Calculated properties

In3Ga2Te5(010) surface (C2/m, No. 12), 8.5 Å film by r²SCAN => calculated band gap 0.0 eV
NiAlNO(100) surface (P4/nmm, No. 129), 3.5 Å film by r²SCAN => surface energy 0.9 J/m2
MgV5Ru6(001) surface (Immm, No. 71), 12.6 Å film by r²SCAN+rVV10 => density of states within about 0.2 eV of the Fermi level 0.814 states/eV per atom
B1 NbC, N dopant on a C site (NC), 6.25% N by rev-vdW-DF2 => density of states within about 0.4 eV of the Fermi level 0.352 states/eV per atom
IrRhCoCu(11-20) surface (P3m1, No. 156), 6.6 Å film by optB88-vdW (remark: doubtful: it includes the strain energy of another functional's geometry) => surface energy 2.8 J/m2
MnCo4Ni4 (I4/mmm) by PBEsol+DMFT => calculated band gap 0.0 eV
MgCd3Te4 (P-43m), Au substituting for Cd, 1 in 12 by r²SCAN => lattice constant a 6.511 Å, mean distance from the doped site to its 4 nearest neighbours 2.742 Å, change in volume per atom -1.030 %
CsInBr2(001) surface (C2/c, No. 15), 10.0 Å film by HSE06 => calculated band gap 3.0 eV
Mg3RhPt2(10-10) surface (P-3m1, No. 164), 11.4 Å film by LDA (remark: doubtful: it includes the strain energy of another functional's geometry) => surface energy 2.0 J/m2
CoPdNi3 (Cm, No. 8) by GAM => net magnetic moment 0.8 μB/atom
HfZrAg (P4/nmm, No. 129), neutral Hf vacancy defect (VHf), 24-atom cell, from the pure elements by MACE-MPA-0 (machine-learned potential) (remark: doubtful: it relaxed to a cell whose proportions differ from the given one's by over 8%) => formation energy 2.5 eV
corundum-type V2O3 (R-3c, No. 167) by HSEsol => density of states within about 0.4 eV of the Fermi level 0.007 states/eV per atom, largest spin moment on one atom 1.657 μB; vs expt.: ordered moment = 1.2 μB (for V)
GaAlN2 (P4/nmm, No. 129), neutral Al vacancy defect (VAl), 32-atom cell by HSE06 => calculated widest gap near the Fermi level 1.900 eV, calculated gap between filled and empty levels 0.000 eV, net spin moment of the cell 3 μB, largest spin moment on one atom 0.458 μB
Be25As2Te27 (Imm2, No. 44), close pair by MACE-MPA-0+D3(BJ) (machine-learned potential) => interaction energy of the pair (negative for attraction) -0.384 eV
Y2PdAg (Fm-3m), Pb substituting for Ag, 25% Pb by GGA-PBEsol => density of states within about 0.4 eV of the Fermi level 0.734 states/eV per atom
Ti2TaMo3(11-20) surface (P3m1, No. 156), 4.5 Å film by r²SCAN => work function 4.6 eV
Sn6SiO8 (I-4m2, No. 119), Ru dopant on a Sn site (RuSn), 1 in 12 by HSE06 (remark: doubtful: it includes the strain energy of another functional's geometry) => substitution energy 3.3 eV
Sc2SbTe(11-20) surface (P63/mmc, No. 194), 8.2 Å film by r²SCAN => density of states within about 0.2 eV of the Fermi level 0.694 states/eV per atom
Pt7Ag5 (C2/m, No. 12), neutral Ag vacancy defect (VAg) (site 3 of 3), 36-atom cell, Ag-rich by r²SCAN+rVV10 => formation energy 1.0 eV
HfZr2 (P6/mmm, No. 191), neutral Zr vacancy defect (VZr), 36-atom cell, Zr-rich by GGA-PBEsol => formation energy 2.0 eV
W2Mo4C5Si (P3m1, No. 156) by HSE06 => density of states within about 0.4 eV of the Fermi level 0.245 states/eV per atom
NiCuAl3, film, in (11-20) orientation,, about 8 Å thick by GGA-PBEsol => work function 4.3 eV
Rb4PtAs2 (R-3m), (11-20) surface, 14.5 Å film by HSE06 => work function 2.2 eV
Mg4Sc5Al (P4/mmm), (110) surface, 9.9 Å film by HISS (remark: doubtful: it includes the strain energy of another functional's geometry) => surface energy 1.3 J/m2